K2HgSiSSe3 in Cm | HSE06 | avg. NN distance at the K site (4 neighbors) 3.242 angstrom